Calculated properties

The Bi$_{\mathrm{In}}$ defect in damiaoite (PtIn$_2$) (1 of 16 replaced) was studied in PBE, where its substitution energy E$_{sub}$ equals 0.47 eV.
Ni substituting for Cu in Cu2ZnGeTe4 (I-42m) (1 in 8) was studied in MACE-MPA-0 (machine-learned potential), where its substitution energy E$_{sub}$ equals 0.29 eV.
The Ga$_{\mathrm{Zr}}$ defect (site 1 of 2) in HfZr$_2$GeO$_8$ (Pm) (1 of 4 replaced) was studied in PBEsol, where its substitution energy E$_{sub}$ equals 7.05 eV.
Within LDA, the Al$_{\mathrm{Si}}$ defect (12-fold site) in titanium disilicide (TiSi$_2$) (C2/c) (1 of 20 replaced) (remark: doubtful: it includes the strain energy of another functional's geometry) is found to have a substitution energy E$_{sub}$ of 0.22 eV.
The Mn$_{\mathrm{Ni}}$ defect in D03 Fe$_3$Ni (1 of 8 replaced) was studied in MACE-MPA-0 (machine-learned potential), where its substitution energy E$_{sub}$ equals 0.03 eV.
The P$_{\mathrm{S}}$ defect (site 1 of 5) in zinc monosulfide (ZnS) (Cm) (1 of 15 replaced) was studied in LDA (remark: doubtful: it includes the strain energy of another functional's geometry), where its substitution energy E$_{sub}$ equals 2.82 eV.
The Bi$_{\mathrm{Te}}$ defect (site 3 of 4) in WMoTe$_4$ (P$\bar{3}$m1) (1 of 24 replaced) was studied in MACE-MPA-0 (machine-learned potential) (remark: doubtful: it includes the strain energy of another functional's geometry), where its substitution energy E$_{sub}$ equals 1.25 eV.
Within PBEsol, the Cl$_{\mathrm{O}}$ defect (site 2 of 3) in RhIr$_3$O$_8$ (Cmmm) (1 of 16 replaced) is found to have a substitution energy E$_{sub}$ of 2.89 eV.
Within r2SCAN, the In$_{\mathrm{Sn}}$ defect (site 1 of 2) in MgZnSn$_4$O$_{10}$ (Amm2) (1 of 12 replaced) (remark: doubtful: it includes the strain energy of another functional's geometry) is found to have a substitution energy E$_{sub}$ of 1.96 eV.
Within PBEsol, the Li$_{\mathrm{Cu}}$ defect in theta-Al$_2$Cu (1 of 8 replaced) is found to have a substitution energy E$_{sub}$ of 0.68 eV.
The Zr$_{\mathrm{Ti}}$ defect (14-fold site) in Ti$_5$Nb (P6/mmm) (1 of 30 replaced) was studied in PBE, where its substitution energy E$_{sub}$ equals 0.21 eV.
Au substituting for Ge (site 1 of 2) in SnGe2SeTe2 (Cm) (1 in 8) was studied in LDA (remark: doubtful: it includes the strain energy of another functional's geometry), where its substitution energy E$_{sub}$ equals 1.15 eV.